| formula | symmetry | system | theory | remark | result |
|---|---|---|---|---|---|
| Bi₃Hg₃Te₅Se | Cm | - | HSE06 hybrid DFT | - | electronic DOS in a window of about ±0.4 eV centered on the Fermi energy 0.275 states/eV per atom |
| Ni₂NbSi | Fm3̄m | - | SevenNet-0 (machine-learned potential) | - | C11 189.9 GPa; C12 223.3 GPa; C44 21.19 GPa |
| Au₃W | Pmmn | - | DFT (PBEsol) | - | bulk modulus B0 216 GPa |
| AlGa₅N₃As₃ | P3m1 | - | BEEF-vdW | - | cell volume per atom 17 Å³/atom |
| Sn₃Se₂Te | P2/m | - | BEEF-vdW | - | calculated band gap 0.0 eV |
| SnZr₂B | R3̄m | - | PBEsol+SOC | - | cell volume per atom 19 Å³/atom |
| Pt₉MnHf₂ | P4/mmm | ferromagnetic | HSE06 hybrid DFT | - | calculated band gap 0.0 eV |
| Pt₂TiS₂Se₄ | Cm | in the unit cell of ZrPt₂S₂Se₄ | r2SCAN+D3(BJ) | - | calculated band gap 0.6 eV |
| PtNi₃CoGe | P3m1 | in the unit cell of CoNi₃SiGe | DFT (PBEsol) | - | ⟨dNN⟩ 2.333 Å; mean bond length between the Pt site and its 11 nearest neighbours 2.550 Å |
| Co₃NbSi₂ | P4/mmm | - | WC | - | magnetic moment 0.1 μB per atom |
| ilmenite-type zinc metastannate | - | -2% uniaxial strain parallel to [0001] | CHGNet 0.3.0 (machine-learned potential) | - | cell volume per atom 12 Å³/atom |
| MnCuRbTe₂ | I4̄m2 | uniaxially strained by +2.4% along [001], zero transverse strain | HSE12s | - | largest local magnetic moment (spin contribution) 4.544 Bohr magnetons |
| WTiK₂N₄ | I4̄ | - | PBEsol0+SOC | - | wavenumber of the lowest-lying optical phonon at the Brillouin zone centre (negative if imaginary) 79.15 cm-1 |
| HgCdGe₂P₃As | P1 | - | MS-B86bl | doubtful: it includes the strain energy of another functional's geometry | enthalpy of formation 0.0 eV atom⁻¹ |
| Zn₂HgPbTe₄ | P3m1 | - | HSE12 | - | electron band mass 0.48 m_e |
| PtFe₂ | Fd3̄m | ↑↑↓↓ | DFT (PBEsol) | - | largest local magnetic moment (spin contribution) 2.105 Bohr magnetons |